First-principles data

[RPA@PBEsol//r2SCAN+rVV10] SiMe3(OMe) adsorbed on bare α-Al2O3(0001), non-dissociative adsorption, θ = 0.73 nm⁻² (remark: not checked against measurements; at best metastable, as a reacted form is lower in r2SCAN+rVV10): adsorption energy E_ads (negative = exothermic) = -1.75 eV
[RPBE-D3//r2SCAN+rVV10] GeCl4 adsorbate on non-crystalline SiO2 with an areal density of 4.1 OH groups per nm², non-dissociative adsorption, θ = 0.69 nm⁻² (remark: the same calculation in r2SCAN+rVV10 missed its lab check; one small patch, and a learned potential made the glass; the surface is metastable, as it has a lower form): adsorption energy E_ads (negative = exothermic) = -0.61 eV
[RPBE-D3//r2SCAN+rVV10] CF2 on Si(100)-(2×1) with each dimer atom capped by a single H, non-dissociative adsorption, θ = 0.85 nm⁻² (remark: not checked against measurements; at best metastable, as a reacted form is lower in r2SCAN+rVV10): adsorption energy E_ads (negative = exothermic) = -0.09 eV
[ωB97M-V//r2SCAN+rVV10] adsorbed SiH2I2 on a bare β-Ga2O3 (010) surface, non-dissociative adsorption, θ = 0.73 nm⁻² (remark: not checked against measurements; partly dissociated, with a bond stretched by over 18%; the surface is metastable, as it has a lower form; at best metastable, as a reacted form is lower in r2SCAN+rVV10): adsorption energy E_ads (negative = exothermic) = -2.01 eV
[r2SCAN+rVV10] HCl adsorbed on hydroxylated monoclinic HfO2(-111), with 2.3 terminal OH, 2.3 bridging OH and 2.3 H2O per nm², coverage 0.76 per nm², intact (remark: not checked against measurements; at best metastable, as a reacted form is lower in r2SCAN+rVV10): adsorption energy E_ads (negative = exothermic) = -0.46 eV
[rev-vdW-DF2] Hf(NEt2)4 adsorbed on Mo(110), with half a layer of O in threefold hollows (2×1), non-dissociative adsorption, θ = 0.55 nm⁻² (remark: not checked against measurements; at best metastable, as a reacted form is lower in r2SCAN+rVV10): adsorption energy E_ads (negative = exothermic) = -1.68 eV
[RPBE] adsorbed AsH3 on bare Co(0001), non-dissociative adsorption, θ = 1.19 nm⁻² (remark: the same calculation in r2SCAN+rVV10 missed its lab check; at best metastable, as a reacted form is lower in r2SCAN+rVV10): adsorption energy E_ads (negative = exothermic) = -0.43 eV
[RPA@PBEsol//r2SCAN+rVV10] H2S adsorbed on bare rutile TiO2(110), coverage 0.87 per nm², intact (remark: depends on the slab's thickness): adsorption energy E_ads (negative = exothermic) = -0.69 eV